Simulation summary

| crystal | space group | system | functional | interatomic distance d_P–O from the defect P, averaged over 3 adjacent O atoms [Å] |
|---|---|---|---|---|
| alpha-quartz SiO2 | - | Si-site P paired with a vacancy on the O sublattice, defect charge +1, C1 point symmetry | PBEsol at r2SCAN's lattice | 1.565 |
| monoclinic HfO2 | P2_1/c, No. 14 | Hf-site P, defect charge -1, C1 point symmetry | PBEsol at r2SCAN's lattice | 1.684 |